Crystal	Case	Theory	Remark	Result
amorphous SiO2 with 4.1 OH/nm²	reaction O-H* + O-Zr(NMe2)3* → (O)2Zr(NMe2)2* + HNMe2 (later ligand exchange; following O-H* + Zr(NMe2)4 → O-Zr(NMe2)3* + HNMe2; the grafted Zr is bonded to one O of the surface), slab model with a 1.45 nm² lateral cell	ωB97M-V//r²SCAN+rVV10	not checked against measurements; one patch of a glass that a learned potential made	reaction energy including product desorption, at the best site found -0.24 eV
CH2CH* dissociation into CH2* and CH* on W(110)	-	rev-vdW-DF2	-	d_TS(C–C) of the breaking bond 2.12 Å; ν‡ (magnitude of the imaginary frequency, fixed slab) 429 cm^-1; net charge on the adsorbate at the saddle point (Bader partitioning) -1.33 e; zero-point energy correction to the forward activation energy -0.07 eV